Calculated properties

We ran r²SCAN+rVV10 on a Ni atom (bonded to 4 C) of gaseous tetracarbonylnickel (Ni(CO)4) (one molecule in free space) and found that its bond length Ni-C is 1.79 Å.